Crystal, System, Theory, Remark, Result
wurtzite-type AlN with lutetium substituted on 8.33% of the cation sites, "(0001) film, -3% epitaxial strain, one Al44Lu4N48 SQS supercell", r2SCAN, not checked against measurements, longitudinal sound speed along c at open circuit 9.95 km/s
reaction Rh(cyclo[CCH2CH2CHCHCH2CH2CH])(acac)* → Rh(acac)* + cyclo[CCH2CH2CHCHCH2CH2CH]* on Rh(211), acac: acetylacetonate, harmonic transition-state theory on RPBE//rev-vdW-DF2, "the barrier may be far too high, as the path may not begin at the reactant's lowest pose; DFT didn't follow the whole path", "log10 of the forward rate constant in s⁻¹ (200 °C) 10.8; log10 of the forward rate constant in s⁻¹ (300 °C) 11.5; log10 of the forward rate constant in s⁻¹ (400 °C) 12.0; log10 of the backward rate constant in s⁻¹ (300 °C, per site at unit coverages) 6.2"